Calculated properties

Mg5 S8 Zn3 in R3m
functional: GGA-PBE
V/N: 18 Å3/atom

SiSn in C2/c, -1% biaxial strain in the (001) plane
functional: GGA-PBE
V/N: 27 Å3/atom

O6 Pb1 Sn1 Ti2 in P4mm
functional: PET-OMAD-S (machine-learned potential)
V/N: 13 Å3/atom

Al2 Co1 Cu1 in P-6m2
functional: PET-OMat-S (machine-learned potential)
V/N: 13 Å3/atom